Calculated properties

ScAsO3 (R3m) was studied in PBEsol0+SOC, where its calculated lowest direct bandgap equals 6.513 eV, its G_VRH equals 34.99 GPa, its Hill Young's modulus E_H equals 93.86 GPa, its second-order elastic constant C11 equals 199.5 GPa, its second-order elastic constant C12 equals 115.4 GPa and its second-order elastic constant C13 equals 59.89 GPa.
Within DFT-PBEsol, KLuTe2 (R-3m) is found to have a formation energy from the elements of -1.32 eV/atom.
monoclinic Sr₃Ga₂As₄ (C2/c, monoclinic) was studied in DFT-HSE06, where its cell parameter a equals 13.57 Å, its unit cell dimension b equals 10.53 Å, its cell parameter along the c axis equals 6.828 Å, its calculated density equals 4.782 g/cm³, its mean nearest-neighbour (NN) spacing equals 2.685 Å and its interaxial angle β in the conventional cell equals 90.21 °. When it is measured, the density is 4.847 g/cm³ (single crystal, 200 K, calculated from X-ray cell).
triclinic C₁₀H₂F₄O₂Se (P-1, triclinic) was studied in r²SCANh, where its calculated energy gap equals 3.83 eV.
monoclinic Ba₂LaIrO₆ (C2/m, monoclinic) (-0.5% biaxial strain in the (001) plane) was studied in DFT-HSE06, where its largest on-site spin moment equals 1.293 μ_B.
Within DFT-r2SCAN, monoclinic PbLaAlS₄ (P2₁/m, monoclinic) is found to have a formation energy from the elements of -1.53 eV/atom.
orthorhombic Ge₂C₃ (Imm2, orthorhombic) was studied in r²SCAN+rVV10, where its D(E) averaged from about 0.2 eV below to about 0.2 eV above E_F equals 0.138 states/eV per atom.
Within DFT-PBEsol, orthorhombic Ti₅C₄N (Immm, orthorhombic) is found to have a D(E) averaged from about 0.2 eV below to about 0.2 eV above E_F of 0.205 states/eV per atom.
Within DFT-PBEsol, hexagonal RbKNaAs (P6₃mc, hexagonal) (on the lattice of RbKNaSb) is found to have a bulk modulus B of 8 GPa.
trigonal Ti₂PdNi₃Al₂ (P3m1, trigonal) was studied in PBEsol+DMFT, where its calculated energy gap equals 0.00 eV.
Within DFT-r2SCAN, orthorhombic RuRhCo (Pmm2, orthorhombic) is found to have a formation energy from the elements of 0.09 eV/atom.
rhombohedral Zn₂HfPbO₆ (R3, rhombohedral) was studied in DFT-HSE06 (remark: doubtful: it includes the strain energy of another functional's geometry), where its formation energy from the elements equals -1.93 eV/atom.
B20 manganese monosilicide (at 5 GPa) was studied in PBEsol+DMFT, where its calculated energy gap equals 0.00 eV. Measurements on MnSi (P213) at ambient pressure find a band gap of 0 eV (a metal, no gap).
cubic LiNbIrAl (F-43m, cubic) was studied in PET-OMat-S+D3(BJ) (machine-learned potential), where its bulk modulus B equals 183 GPa.
tetragonal SnGeSe₄ (P-42c, tetragonal) was studied in DFT-r2SCAN, where its bulk modulus B equals 24 GPa.
orthorhombic Ir₄PdNi (Amm2, orthorhombic) was studied in MACE-MPA-0 (machine-learned potential), where its wavenumber of the lowest-lying optical phonon at the Brillouin zone centre (negative if imaginary) equals 71.28 cm⁻¹.